(O2)FeF6 (P-1) by r²SCAN+rVV10 shifted to the HSE06 gap -> calculated absorption onset energy minus bandgap 0.01 eV, E_onset (direct absorption, α = 10/μm) 3.14 eV, coefficient of direct absorption for 589 nm light 0.00 per μm, maximum theoretical PV efficiency for a 0.5-micrometer-thick absorber (direct absorption only) 7.1 %
Nb2IrTe6 (C2/m) by r²SCAN+rVV10 -> Vzz(Ir) -12.3 ×10²¹ V/m², electric field gradient asymmetry η at the iridium nucleus 0.49, magnitude of e²qQ/h at the Ir site 244 MHz, highest ν_NQR(Ir) 127 MHz
Tl2Ba4Cu2HgO10 (I4/mmm) by r²SCAN+U -> Vzz(Hg) -79.0 ×10²¹ V/m², electric field gradient asymmetry η at the mercury nucleus 0.00, magnitude of e²qQ/h at the Hg site 739 MHz, highest ν_NQR(Hg) 369 MHz
CaLa2Co (R3m) by r2SCAN -> magnetic moment 0.00 μ_B/atom